| crystal | symmetry | case | functional | remark | computed VBM–CBM gap [eV] | lab value |
|---|---|---|---|---|---|---|
| Fe3Pt2Ni | C2/m | (100) surface, 19.2 Å film | PBEsol+DMFT | - | 0.00 | - |
| Sr₂Ag₂Ga intermetallic | No. 15 | (010) slab, thickness t = 12.1 Å | hybrid DFT (HSE06) | - | 0.00 | - |
| Rb2CuAuI2Br4 | Fmmm | - | hybrid DFT (HSE06) | - | 1.29 | - |
| Ag₃Zn₃Al intermetallic | No. 176 | (0001) slab, thickness t = 6.7 Å | hybrid DFT (HSE06) | - | 0.00 | - |
| Pt3ZnPb2 | Cmcm | - | hybrid DFT (HSE06) | - | 0.00 | - |
| SiGe | No. 12 | - | DFT (LDA) | - | 0.44 | Si0.5Ge0.5 (alloy, amorphous): optical gap = 1.45 eV (film, hydrogenated a-Si,Ge:H, about 50 at.% Ge, glow discharge, Tauc plot) |
| potassium chromium osmium oxide KCrOsO₆ | No. 149 | (112̄0) slab, thickness t = 5.1 Å | hybrid DFT (HSE06) | not the ground state | 3.04 | - |
| Zn4SSe3 | Cm | (010) surface, 3.9 Å film | hybrid DFT (HSE06) | - | 3.55 | - |